Q: What does DFT-PBE give for Gd3CeO4 (No. 38)?
A: The formation energy is -2.67 eV per atom.